According to PBE0-D3(BJ)//ωB97X-D3(BJ), the dissociation of an isolated AlHI molecule into AlH and I⁻ upon capture of a free electron (remark: not checked against measurements) has a thermochemical threshold energy at 0 K of -0.58 eV.
At the harmonic transition-state theory on RPBE//rev-vdW-DF2 level, the reaction CoCp(CO)2* → Co(cyclo[CCHCHCHCH])(CO)2* + H* on Al/Co-terminated CoAl(110) (remark: it probably has a faster way to split) shows a log10 of the backward rate constant in s⁻¹ (300 °C, per site at unit coverages) of 6.9 and a log10 of the reaction probability per collision from the gas (300 °C) of 0.0.
At the DFT-r2SCAN level, a free-standing 4.97 nm thick (111) film of NiSi2 (space group Fm-3m) (48 atomic layers, both faces Si-terminated and cut 0.78 Å above the next Ni layer, 300 K, current along [10-1], by projection on atomic spheres) shows a share of the ballistic conductance (layer 43 from the top, Si) of 1.1 %, a share of the ballistic conductance (layer 44 from the top, Ni) of 3.5 %, a share of the ballistic conductance (layer 45 from the top, Si) of 0.9 %, a share of the ballistic conductance (layer 46 from the top, Si) of 0.7 %, a share of the ballistic conductance (layer 47 from the top, Ni) of 4.1 % and a share of the ballistic conductance (layer 48 from the top, Si) of 1.8 %.
At the PBEsol on HSE06 geometries level, a complex of a C-for-Si substitution and a C-for-Si substitution in β-Si3N4 (charge -1, spin 1/2, about C1 symmetry, nucleus: Si with 4 N at 1.63 to 1.80 Å, 2.98 Å from the atom with the most spin) (remark: this charge is never the stable one; the isotropic part lacks core polarization) shows an isotropic ²⁹Si hyperfine coupling a of -52.8 MHz and an axial ²⁹Si hyperfine coupling b (A∥ = a + 2b) of -2.55 MHz.
According to B2GP-PLYP-D3(BJ)//ωB97X-D3(BJ), the gas-phase dissociation NbFCl3 → NbFCl2 + Cl (remark: not checked against measurements) has a bond dissociation energy at 0 K of 4.09 eV.
At the ωB97M-V//r²SCAN+rVV10 level, the reaction O-H* + PCl3 → O-PCl2* + HCl on amorphous SiO2 surface with an OH density of 4.1 nm⁻² (surface cell area 1.45 nm²) (remark: r2SCAN+rVV10 missed its lab check on barriers; one patch of a glass that a learned potential made; the slab has a lower form) shows an activation barrier (from the adsorbed state) of 1.61 eV and a transition-state energy (relative to the separated reactants) of 0.94 eV.
At the r²SCAN+rVV10 level, the reaction OH* + BuNH2 → C4H10N* + H2O (BuNH2 = butylamine) on amorphous HfO2 surface with an OH density of 6.7 nm⁻² (surface cell area 1.19 nm²) (remark: this method missed its lab check on barriers; one patch of a glass that a learned potential made) shows an activation barrier (from the adsorbed state) of 1.26 eV and a transition-state energy (relative to the separated reactants) of -0.24 eV.
At the r²SCAN+rVV10 level, a 2-atom Al cluster on Ru(0001) (lowest flat-lying form) (remark: the program warned about an electronic state) shows a shortest Al-Al distance within the cluster of 2.82 Å, a shortest distance to a surface Ru atom of 2.46 Å, a net Bader charge on the cluster of 2.28 e, a net Hirshfeld spin moment on the cluster of 0.0 μB and an adhesion energy against the free cluster frozen in this shape (positive if bound) of 7.36 eV.